First-principles data

Compound, Case, Theory, Remark, Wavefunction weight on layer 4 from the bottom at the conduction band edge E_c [%], Wavefunction weight on layer 5 from the bottom at the conduction band edge E_c [%], Wavefunction weight on layer 6 from the bottom at the conduction band edge E_c [%], Wavefunction weight on layer 7 from the bottom at the conduction band edge E_c [%]
a 7-layer stack of H-MoTe2 in AbA BcB CaC AbA BcB CaC AbA stacking, "sites lettered from the bottom, anions in capitals", rev-vdW-DF2 with spin-orbit coupling, not checked against measurements, 7, 2, 0.00, 0.00